substrate-free ZrO2 film with a thickness of 6 cation layers, cut parallel to the (100) plane of the polar Pca21 crystal, polar axis along c, 1×2 supercell, clean surfaces, 1 Ca substituting for Zr in the second cation layer, 1 O vacancy, both per 51 Å² supercell by PBEsol on r2SCAN+rVV10 geometries (remark: the same calculation in r2SCAN+rVV10 missed its lab check; the doped film is only metastable with the dopants in the middle; includes a rearrangement of a face with the dopants in the middle) → E(Ca at site) − E(Ca at mid-film), negative if favorable -0.496 eV per Ca